Calculated properties

TaTi2Sn2Se10 (tantalum titanium tin selenide) (space group P3m1, trigonal), neutral Se antisite on the Sn site (site 2 of 2), 45 atoms per supercell; r²SCAN+D3(BJ); density of states within about 0.4 eV of the Fermi level: 0.295 states/eV per atom
Mn2Ni5Ge (manganese nickel germanide) (space group Pbam, orthorhombic), neutral Ni-site vacancy (site 2 of 3), 32 atoms per supercell; r2SCAN; density of states within about 0.4 eV of the Fermi level: 0.435 states/eV per atom; spin polarisation near the Fermi level: -11.00 %; net spin moment of the cell: 40.57 μB; largest spin moment on one atom: 3.846 μB
WSiC2 (space group R3m); TM; density of states within about 0.4 eV of the Fermi level: 0.364 states/eV per atom
(11-20)-oriented Ga2Al2NP3 surface (space group P3m1, trigonal), thickness t = 5.5 Å; r2SCAN; electron affinity: 4.2 eV
(100)-oriented BaMnAs2O8 surface (space group C2/m, monoclinic), thickness t = 8.1 Å; PBEsol+DMFT (remark: not the ground state); largest lasting moment of a d shell in the paramagnet: 2.608 μB; largest instantaneous moment of a d shell: 2.902 μB
BaAl4O7 (barium aluminum oxide) (space group C2/c, monoclinic), Zn-on-Al substitution (site 2 of 2), 1 in every 8 substituted; HSE06 (remark: doubtful: it includes the strain energy of another functional's geometry); substitution energy: 7.0 eV
Sc-Ti-Ir compound ScTiIr (space group P-62m, hexagonal); PET-MAD-S 1.6 (machine-learned potential); volume: 18 Å³ per atom
InSbS3 (space group C2/m, monoclinic), two-dimensional structure, thickness of 2 layers; LDA; electron affinity: 4.8 eV
Sc5PtNi4 (space group P4/mmm); WC; density of states within about 0.2 eV of the Fermi level: 0.712 states/eV per atom
Cs3HSe2O8 (space group C2/m, monoclinic), P-on-O substitution (site 2 of 3), doped with 12.5% phosphorus; WC; net spin moment of the cell: 1 μB; largest spin moment on one atom: 0.741 μB
Zr-Ni-Al compound ZrNiAl (space group P-62m, hexagonal), (10-10) surface plane, thickness t = 5.9 Å; PBEsol; work function: 3.7 eV
hexagonal copper(I) phosphide; HISS; density of states within about 0.4 eV of the Fermi level: 0.061 states/eV per atom
Ti2Si2MoC5 (space group R3m, rhombohedral), neutral Ti antisite on the Si site (site 2 of 2), 40 atoms per supercell; WC; density of states within about 0.4 eV of the Fermi level: 0.331 states/eV per atom
CoNi5In2 (space group I4/mmm); SevenNet-0 (machine-learned potential); volume: 13 Å³ per atom
Ba2ZrFeO6 (barium zirconium iron oxide) (space group Fm-3m, cubic), La-on-Ba substitution, 1 in every 6 substituted; PBEsol; lattice constant a: 7.958 Å; mean distance from the doped site to its 12 nearest neighbours: 2.748 Å; change in volume per atom: -0.839 %
Ti-Fe-Al compound Ti3Fe2Al (space group P4/mmm, tetragonal); EAM (force field) (remark: doubtful: it relaxed to a cell whose proportions differ from the given one's by over 8%); volume: 15 Å³ per atom